Formula, Symmetry, Method, Result
AcORhSb, "P4/nmm, No. 129", r2SCAN, DOS(E_F) 0.33 per eV per atom
InSc2, "P-62m, No. 189", r2SCAN, formation enthalpy -0.4 eV atom⁻¹